DFT results

| formula | space group | theory | volume [Å3/atom] |
|---|---|---|---|
| calcium zinc oxysulfide | #160 | r2SCANh | 18 |